DFT results

Task: estimate the HSE06 result for Rb2Pm2PaS6 in C2/m (remark: 4f levels left out).
Answer: calculated direct band gap 1.88 eV

Task: estimate the HSE06 result for CsBa<sub>2</sub>Co<sub>2</sub>F<sub>11</sub> in I-4m2, no. 119.
Answer: calculated direct band gap 4.14 eV

Q: What does HSE06 give for KTl2YCl6 in P21/c?
A: The calculated direct band gap is 5.29 eV, the calculated band gap with SOC is 4.94 eV and the calculated lowest direct bandgap including spin-orbit interaction is 4.94 eV.

Task: estimate the r²SCAN result for K<sub>2</sub>Ac<sub>2</sub>RhO<sub>7</sub> in R-3c, no. 167.
Answer: calculated direct band gap 0.46 eV and calculated band gap with SOC 0.41 eV

Task: estimate the HSE06 result for Sr2Mn(PO4)(P2O7) in P21/c.
Answer: calculated direct band gap 3.02 eV

Q: What does HSE06 give for C<sub>8</sub>H<sub>22</sub>I<sub>6</sub>N<sub>2</sub>Sn<sub>2</sub> in C2/c, no. 15?
A: The calculated direct band gap is 3.09 eV, the calculated band gap with SOC is 2.83 eV and the calculated lowest direct bandgap including spin-orbit interaction is 2.94 eV.

Q: What does r²SCAN+U give for LaY<sub>3</sub>Cr<sub>4</sub>O<sub>12</sub> in Pm, no. 6?
A: The calculated direct band gap is 2.98 eV.

Task: estimate the HSE06 result for BaCa<sub>2</sub>CoF<sub>8</sub> in P2/m, no. 10.
Answer: calculated direct band gap 5.61 eV

Task: estimate the r²SCAN+rVV10 result for C16H11N3 in P-1.
Answer: calculated direct band gap 3.18 eV

Q: What does HSE06 give for C7H7CuINO in P212121?
A: The calculated direct band gap is 1.49 eV, the calculated band gap with SOC is 1.43 eV and the calculated lowest direct bandgap including spin-orbit interaction is 1.43 eV.

Task: estimate the HSE06 result for Hf<sub>2</sub>Ni<sub>2</sub>GaSb in I-42d, no. 122.
Answer: calculated direct band gap 0.56 eV, calculated band gap with SOC 0.49 eV and calculated lowest direct bandgap including spin-orbit interaction 0.49 eV

Q: What does HSE06 give for Ag(C<sub>6</sub>H<sub>6</sub>N<sub>4</sub>)(PF<sub>6</sub>) in P-1, no. 2?
A: The calculated direct band gap is 4.79 eV and the calculated band gap with SOC is 4.58 eV.

Task: estimate the HSE06 result for La<sub>3</sub>Si<sub>6</sub>N<sub>11</sub> in P4bm, no. 100.
Answer: calculated direct band gap 4.28 eV and calculated band gap with SOC 4.28 eV

Task: estimate the HSE06 result for Cs<sub>2</sub>PtC<sub>2</sub> in P-3m1, no. 164.
Answer: calculated direct band gap 2.00 eV, calculated band gap with SOC 1.53 eV and calculated lowest direct bandgap including spin-orbit interaction 1.58 eV

Task: estimate the HSE06 result for BaHoAuTe3 in Cmcm (remark: 4f levels left out).
Answer: calculated direct band gap 1.45 eV, calculated band gap with SOC 0.96 eV and calculated lowest direct bandgap including spin-orbit interaction 1.28 eV

Task: estimate the HSE06 result for VClF in C2/m, no. 12.
Answer: calculated direct band gap 4.35 eV